DFT results

| Compound | Symmetry | Method | Formation energy per atom [eV atom⁻¹] |
|---|---|---|---|
| FeCoBi2O6 | Cm | DFT-HSE06 | -1.31 |